Calculated properties

MgCdZn2Sn2O8 (space group No. 12)
functional: PBEsol+U
remark: doubtful: it includes the strain energy of another functional's geometry
ΔE_mix vs. Imma MgZnSnO4 and Imma CdZnSnO4: 11.04 meV atom⁻¹